First-principles data

Formula	Case	Theory	Nearest-neighbour C_ads–Ru_surf distance [Å]	d(C–C) in the adsorbate [Å]	C–H bond distance in the adsorbate [Å]
CHC on I/Ru(0001) at an I precoverage of 5.9 atoms/nm²	slab area 1.02 × 10⁻¹⁴ cm² per cell	rev-vdW-DF2	1.98	1.39	1.09